Simulation summary

Ag3Zn3Al (P63/m) by BEEF-vdW (remark: doubtful: it includes the strain energy of another functional's geometry) → formation energy 0.0 eV/atom
AgZn2Ga (R3m) by DFT-PBEsol → formation energy 0.0 eV/atom